DFT results

Task: estimate the DFT-r2SCAN result for an added Re atom in niobium diboride (space group P6/mmm, No. 191) (occupying a B site after displacing its B atom).
Answer: local magnetic moment on Re 0 μ_B, defect relaxation volume 26.5 Å³ and d_min(Re-B) 2.00 Å